DFT results

hafnium nitride (HfN) (Immm, no. 71); PW91; electronic DOS in a window of about ±0.4 eV centered on the Fermi energy: 0.297 states/eV per atom
Ni$_2$PtSi$_3$ (P$\bar{4}$m2, no. 115); PBEsol; electronic DOS in a window of about ±0.4 eV centered on the Fermi energy: 0.440 states/eV per atom
Si$_2$CGe (P6$_3$mc, no. 186); LDA; electronic DOS in a window of about ±0.4 eV centered on the Fermi energy: 0.165 states/eV per atom
PbTaSe$_2$ (P$\bar{6}$m2, no. 187), substitutional arsenic impurity at the lead site, 11.1% As doping; PBE; electronic DOS in a window of about ±0.4 eV centered on the Fermi energy: 0.375 states/eV per atom
PbBaSO$_6$ (F$\bar{4}$3m, no. 216), neutral sulfur vacancy, 36 atoms/cell; PBE (remark: doubtful: the average over energy may be far from the value at the Fermi level itself, and can even change the other way); electronic DOS in a window of about ±0.4 eV centered on the Fermi energy: 0.708 states/eV per atom
ordered W$_{0.25}$Mo$_{0.75}$C (Pmm2, no. 25), neutral molybdenum vacancy (site 1 of 2), 32 atoms/cell; PW91; electronic DOS in a window of about ±0.4 eV centered on the Fermi energy: 0.322 states/eV per atom
VWCo2Si2 (Pmc21); LDA; electronic DOS in a window of about ±0.4 eV centered on the Fermi energy: 0.693 states/eV per atom
VRuCN (P3m1, no. 156), substitutional tungsten impurity at the vanadium site (next to 6 N), 1 in every 8 substituted; r2SCAN (remark: doubtful: the average over energy may be far from the value at the Fermi level itself, and can even change the other way); electronic DOS in a window of about ±0.4 eV centered on the Fermi energy: 0.567 states/eV per atom
In2Ga4P3Sb3 (Pmm2), neutral Ga vacancy (next to 4 P), 24-atom cell; PBE; electronic DOS in a window of about ±0.4 eV centered on the Fermi energy: 0.247 states/eV per atom
MoW$_2$Ge$_2$Si$_4$ (Imm2, no. 44); TPSS; electronic DOS in a window of about ±0.4 eV centered on the Fermi energy: 0.171 states/eV per atom
TiZrHfN$_3$ (P3m1, no. 156), substitutional phosphorus impurity at the nitrogen site (next to 3 Hf and 3 Zr), 8.33% P doping; r2SCAN; electronic DOS in a window of about ±0.4 eV centered on the Fermi energy: 0.357 states/eV per atom
NbAlN2 (P-3m1), neutral Nb vacancy, under +2.4% of biaxial strain in the (0001) plane (on the ordered crystal's own axes), 36-atom cell; PBE; electronic DOS in a window of about ±0.4 eV centered on the Fermi energy: 0.228 states/eV per atom
AuSb$_2$GaTe$_5$ (P3m1, no. 156), neutral tellurium vacancy (site 4 of 5), 36 atoms/cell; r2SCAN+rVV10; electronic DOS in a window of about ±0.4 eV centered on the Fermi energy: 0.425 states/eV per atom
Ni$_2$Co$_2$SiGe (Pm, no. 6); PBE; electronic DOS in a window of about ±0.4 eV centered on the Fermi energy: 0.741 states/eV per atom; spin polarization P close to the Fermi level: -22.80 %; maximum site-projected spin moment: 0.594 Bohr magnetons
CdI2-type platinum diselenide; TPSS; electronic DOS in a window of about ±0.4 eV centered on the Fermi energy: 0.247 states/eV per atom
MoSnSe$_4$ (P$\bar{6}$m2, no. 187), substitutional phosphorus impurity at the selenium site (next to 3 Mo), 1 in every 16 substituted; rev-vdW-DF2; electronic DOS in a window of about ±0.4 eV centered on the Fermi energy: 0.351 states/eV per atom